First-principles data

monoclinic BrInTe in P21/c
functional: r²SCAN+rVV10
electron mass within layers: 0.65 m_e
electron density of states mass: 1.3 m_e
effective density of conduction states at 300 K: 3.9e+19 per cm³
distance to the next conduction band: 0.00 eV
hole mass: 0.79 m_e
hole mass within layers: 1.0 m_e

monoclinic PS4Y in P21/c
functional: r²SCAN+rVV10
electron mass within layers: 1.2 m_e
electron density of states mass: 1.4 m_e
effective density of conduction states at 300 K: 4.1e+19 per cm³
distance to the next conduction band: 0.15 eV
hole mass: 1.7 m_e
hole mass within layers: 1.2 m_e

orthorhombic BrSY in Pmmn
functional: r²SCAN+rVV10
electron mass within layers: 0.88 m_e
electron density of states mass: 1.2 m_e
effective density of conduction states at 300 K: 3.4e+19 per cm³
distance to the next conduction band: 0.07 eV
hole mass: 0.63 m_e
hole mass within layers: 0.43 m_e

orthorhombic HgI3Li in Cmc21
functional: r²SCAN+rVV10
electron mass within layers: 0.40 m_e
electron density of states mass: 0.47 m_e
effective density of conduction states at 300 K: 8.2e+18 per cm³
distance to the next conduction band: 0.23 eV
hole mass: 2.0 m_e
hole mass within layers: 2.3 m_e